According to HSE06, H_i near Al<sub>2</sub>O<sub>3</sub>/In-terminated InP(001) (0.3 Å into the InP from interface 2, the lower cation-terminated (001) face of InP against Al2O3, bonded to 1 O at charge +1, bonded to 1 O at charge -1) (remark: one site in one model; shallow levels aren't counted; includes a wider rearrangement of the stack) has a stable charge state across the InP band gap of 1 e.